First-principles data

Calculations on Si3GeTa2 in F222, #22 with r²SCAN yield a formation energy of 0.3 eV/atom.

With MACE-MPA-0 (machine-learned potential), we obtain for FeRhNi2 in P3m1, #156 a formation energy of 0.1 eV/atom.

Calculations on BaTi3O6 in P4/mmm, #123 with PW91 (remark: doubtful: it includes the strain energy of another functional's geometry) yield a formation energy of -2.9 eV/atom.

With SevenNet-0 (machine-learned potential), we obtain for Ba3Al2SnO8 in Cm a formation energy of -2.5 eV/atom.

Calculations on V2Co2O3F9 in C2, #5 with PBE+U yield a formation energy of -2.5 eV/atom.

Experimentally, CdS (P63mc) has a formation enthalpy of -144 kJ/mol (298 K). Calculations on cadmium sulphide (CdS) in P63/mmc, #194 with SevenNet-l3i5+D3(BJ) (machine-learned potential) yield a formation energy of -0.6 eV/atom.

Calculations on MnSbPO5 in C2/m, #12 with PBE+U yield a formation energy of -2.3 eV/atom.

Calculations on As2Sb2Se3Te3 in Cm, #8 with PBEsol+D3(BJ) (remark: doubtful: it includes the strain energy of another functional's geometry) yield a formation energy of -0.1 eV/atom.

With GGA-PBE, we obtain for Lu2YAlO6 in I4/m, #87 (remark: doubtful: it includes the strain energy of another functional's geometry) a formation energy of -3.1 eV/atom.

Calculations on HfRu2N3 in P-3m1, #164 with SevenNet-0 (machine-learned potential) (remark: doubtful: it relaxed to a cell whose proportions differ from the given one's by over 8%) yield a formation energy of -0.2 eV/atom.

Calculations on Ag3CuIn8 in C222, #21 with GGA-PBE yield a formation energy of 0.0 eV/atom.

Calculations on HfZr3O8 in C222 with r²SCAN (remark: doubtful: it includes the strain energy of another functional's geometry) yield a formation energy of -3.7 eV/atom.

With GGA-PBEsol, we obtain for Cd2GaNbO6 in P4/mmm, #123 a formation energy of -1.7 eV/atom.

With rVV10, we obtain for InGaAsSb in Cm, #8 a formation energy of -0.1 eV/atom.

With GGA-PBEsol, we obtain for K5LiSe3 in P-62m, #189 a formation energy of -1.0 eV/atom.

With TPSS, we obtain for TaPbS2 in P63/mmc (remark: doubtful: it includes the strain energy of another functional's geometry) a formation energy of -0.9 eV/atom.

With PBE+D3(BJ), we obtain for cuprous aluminate (CuAlO2) in P4/mmm, #123 a formation energy of -1.3 eV/atom.

Calculations on La2LuTaO7 in Cmmm with r²SCAN (remark: doubtful: it includes the strain energy of another functional's geometry) yield a formation energy of -3.6 eV/atom.

Calculations on Ti3MoSi3Ge in Pm with r²SCAN (remark: doubtful: it includes the strain energy of another functional's geometry) yield a formation energy of -0.4 eV/atom.

With MACE-MPA-0 (machine-learned potential), we obtain for AuCoSe2 in R3m, #160 a formation energy of 0.0 eV/atom.

Calculations on CaSnS3 in P4mm, #99 with SevenNet-0 (machine-learned potential) yield a formation energy of -0.9 eV/atom.

Calculations on YHfN2 in P4/mmm, #123 with GGA-PBEsol yield a formation energy of -1.9 eV/atom.

Calculations on NbWTe4 in P-6m2, #187 with r²SCAN (remark: doubtful: it includes the strain energy of another functional's geometry) yield a formation energy of -0.3 eV/atom.

With PET-MAD-S 1.6 (machine-learned potential), we obtain for CuZn2GaS4 in I-42m a formation energy of -0.9 eV/atom.

With PET-OMat-S+D3(BJ) (machine-learned potential), we obtain for Cd2ZnCl6 in C2/m, #12 a formation energy of -1.3 eV/atom.

Calculations on AuGaSn in I4mm, #107 with PET-OMat-S (machine-learned potential) yield a formation energy of -0.1 eV/atom.

Calculations on PrMnSb in Pnma, #62 with GGA-PBE yield a formation energy of -0.5 eV/atom.

Calculations on Sr2SnZrO6 in Pmm2, #25 with GGA-PBEsol yield a formation energy of -2.8 eV/atom.

Calculations on Si2CO6 in C222, #21 with GGA-PBE yield a formation energy of -2.0 eV/atom.

With optB88-vdW, we obtain for Si3GeO8 in C2, #5 a formation energy of -2.6 eV/atom.

Calculations on MnFeCoNi5 in Pmm2, #25 with MACE-MPA-0 (machine-learned potential) yield a formation energy of -0.1 eV/atom.

Calculations on MoSn4S10 in P-3m1 with rVV10 yield a formation energy of -0.5 eV/atom.